Calculated properties

Crystal & Symmetry & Functional & Highest vibration at Γ, without the longitudinal shift, in HSE06 [cm⁻¹] \\
\hline
BaSrZnWO6 & F-43m & HSE06 hybrid DFT & 862 \\